DFT results

According to r²SCAN+rVV10, gallium on the gold site in HfAuAg (No. 129) (1 out of 8) has a density of states within about 0.4 eV of the Fermi level of 0.386 states/eV per atom. According to rev-vdW-DF2, a neutral molybdenum monovacancy (site 1 of 2) in TaNbMo2S8 (No. 25) (24-atom simulation cell, with respect to the elemental phases) (remark: doubtful: it includes the strain energy of another functional's geometry) has a formation energy of 6.3 eV. According to r²SCAN+D3(BJ), selenium on the bromine site in C2NH8Br (No. 11) (1 out of 4) has a net spin moment of the cell of 1 μB and a largest spin moment on one atom of 0.505 μB. According to r2SCAN, a (1 0 0)-oriented Hf2Ge surface (No. 140) (film 13.1 angstroms in thickness) has a work function of 3.0 eV. According to SOGGA, a neutral Ta-on-W antisite (site 2 of 2) in TaW3Se8 (Imm2) (24-atom cell) has a density of states within about 0.4 eV of the Fermi level of 0.334 states/eV per atom. According to PBEsol, a (0 1 0)-oriented InAlPSb surface (No. 9) (film 8.5 angstroms in thickness) has an electron affinity of 4.1 eV. At the PBEsol+U level, SrNiTeO6 (P312) (remark: doubtful) shows a hole mass (harmonic mean over directions) of 3.247 m_e. At the TM level, Cs3TaO4 (No. 121) shows an electron effective mass of 0.50 electron masses. According to HSE06, Sr2Ni2As2N (No. 12) (remark: doubtful: it includes the strain energy of another functional's geometry) has a formation energy of -0.6 eV per atom. At the r²SCAN+SOC level, Pt substituting for Sn in CoSn2 (I4/mcm) (1 in 16) shows a substitution energy of 0.1 eV. According to r²SCAN-L, Pd4Si (No. 43) has a density of states within about 0.4 eV of the Fermi level of 0.454 states/eV per atom. At the r²SCAN+D3(BJ) level, F substituting for O in K4IrO4 (C2/m) (1 in 16) shows a largest spin moment on one atom of 1.354 μB. At the optB88-vdW level, a neutral barium monovacancy in Ba2Au3Sn4Bi (No. 115) (30-atom simulation cell, with respect to the elemental phases) (remark: doubtful: it includes the strain energy of another functional's geometry) shows a formation energy of 1.8 eV. At the PBEsol level, the (110) surface of V5Al4 (I4/mmm) (18.4 Å film) shows a density of states within about 0.2 eV of the Fermi level of 0.685 states/eV per atom. At the HSE06+D3 level, a sheet of SiSe (Cmc21) (2 layers) (remark: doubtful) shows a computed smallest direct gap of 0.797 eV and a hole mass (harmonic mean over directions) of 0.340 m_e. At the SG4 level, Heusler ZrCu2In shows a density of states within about 0.2 eV of the Fermi level of 0.335 states/eV per atom and a mean Fermi velocity of 6.832 10⁵ m/s. At the r²SCAN+rVV10 level, the (100) surface of TiNi2Al5 (I4/mmm) (9.8 Å film) shows a density of states within about 0.2 eV of the Fermi level of 0.438 states/eV per atom. At the HSE06 level, copper on the cadmium site in B1 CdO (1 out of 16) (remark: doubtful: the average over energy may be far from the value at the Fermi level itself, and can even change the other way) shows a density of states within about 0.4 eV of the Fermi level of 0.010 states/eV per atom. According to r2SCAN, Ca3ScNBiSb (No. 15) has a density of 4.882 g/cm³, a mean distance to the nearest neighbour of 2.629 Å, a lattice constant a of 6.562 Å, a lattice constant b of 16.12 Å, a lattice constant c of 6.563 Å and a β of the conventional cell of 92.67 °. At the r²SCAN+D3(BJ)-ATM level, arsenic on the zinc site in orthorhombic perovskite ZnGeO3 (1 out of 8) shows a substitution energy of 4.3 eV. According to r²SCAN+D3(BJ), NaBC (No. 187) has a computed widest gap near the Fermi level of 0.643 eV and a computed gap between filled and empty levels of 0.643 eV. According to PBEsol, the (110) surface of Ba5Ag (P4/mmm) (5.9 Å film) has a work function of 2.3 eV. According to HSE06, Rh substituting for Hf in HfO2 (P42/nmc) (1 in 8) has a computed widest gap near the Fermi level of 2.502 eV, a computed gap between filled and empty levels of 2.502 eV, a net spin moment of the cell of 1 μB and a largest spin moment on one atom of 0.728 μB. In experiments on undoped HfO2 (phase not stated), the band gap is 5.6 eV. At the r2SCAN level, a neutral Zr-on-Ta antisite in Zr3TaN4 (R-3m) (32-atom cell, from the pure elements) shows a formation energy of -1.8 eV. According to HSE06, a neutral germanium interstitial in ordered Ge0.6Si0.4 (No. 44) (30-atom host supercell) has a computed widest gap near the Fermi level of 0.682 eV. Measurements on Ge0.6Si0.4 (alloy, amorphous) find an optical gap of 1.53 eV (film, hydrogenated (about 10 at.% H), E04 gap (absorption 10^4 cm-1), photothermal deflection spectroscopy). According to LDA, a neutral Ti vacancy in Ti2RuRh (Fm-3m) (32-atom cell, from the pure elements) (remark: doubtful: it includes the strain energy of another functional's geometry) has a formation energy of 2.5 eV. At the PBEsol level, a (11-20)-oriented InGaNAs surface (No. 160) (film 9.3 angstroms in thickness) shows an electron affinity of 4.5 eV. According to LDA, the (110) surface of ScTiCo2 (P4/mmm) (4.2 Å film) has a magnetic moment of 0.0 μB per atom. According to PBEsol, Cs2CaCl2I2 (I4/mmm) has a lowest optical phonon at the zone centre (negative if imaginary) of 29.12 cm⁻¹. At the PET-OMat-S (machine-learned potential) level, Mn2MoWPt2Ni2 (No. 69) shows a shear modulus (Hill average) of 104.2 GPa, a Young's modulus (Hill average) of 264.0 GPa, a highest zone-centre vibration of the computed cell of 252.1 cm⁻¹, an energy of mixing from MnMoPtNi and MnWPtNi in the Pmmm structure of -0.458 meV/atom, a Poisson's ratio (Hill average) of 0.267 and a longitudinal speed of sound in a polycrystal of 4.851 km/s. According to optPBE-vdW, PdNi7 (No. 166) has a density of states within about 0.2 eV of the Fermi level of 1.645 states/eV per atom, a spin polarisation near the Fermi level of -78.17 % and a largest spin moment on one atom of 0.661 μB. According to HSE06, phosphorus on the sulfur site (4-fold site) in V3S4 (No. 176) (1 out of 16) has a substitution energy of 1.4 eV.